Simulation summary

With WC, we obtain for an atomically thin sheet of InGaS2 (remark: doubtful) an electron affinity (EA) of 4.68 eV.
Calculations on LaZrFe4Si4 [C2/m] with DFT-PBE yield an enthalpy of formation of -0.60 eV/atom.